{"compound": "AlP(001) contacted by Sc3RuC4", "method": "DFT-r2SCAN", "interface energy [J/m²]": 0.09}
{"compound": "film of CdSnP2(100) (I-42d) on CuBr(100) (F-43m), coincidence cell 2", "method": "r²SCAN+rVV10 with dielectric-dependent hybrid r²SCAN band edges", "remark": "not checked against measurements", "valence offset (film less substrate) [eV]": 0.90, "conduction offset (film less substrate) [eV]": -0.49}
{"compound": "GaAs(110) contacted by PdCu3", "method": "r²SCAN with HSE06 band edges", "remark": "this method failed its lab check", "electron barrier [eV]": 0.67, "hole barrier [eV]": 0.56}
{"compound": "AlInAs2(001) (P-4m2) [zincblende (100)]/AuBr(001) (P42/ncm) interface", "method": "r²SCAN+rVV10", "work of separation [J/m²]": 0.31, "shortest distance across [Å]": 3.27, "interface dipole [eV]": 0.56}
{"compound": "BaSO4(001) (baryte structure)–Ag(001) interface", "method": "r²SCAN+rVV10", "spacing [Å]": 2.33}
{"compound": "AlGaN2(000-1) contacted by Hf5Si3", "method": "DFT-r2SCAN", "interface energy [J/m²]": -0.90}
{"compound": "Nb4AlC3(0001) (P63/mmc)/Si3N4(10-10) (P31c) interface", "method": "r²SCAN+rVV10", "remark": "this method failed a lab check: work of separation", "work of separation [J/m²]": 3.36}
{"compound": "SnO(001) (P4/nmm)/YN(100) (Fm-3m) interface", "method": "r²SCAN+rVV10", "work of separation [J/m²]": 0.41, "shortest distance across [Å]": 3.55, "interface dipole [eV]": 0.30}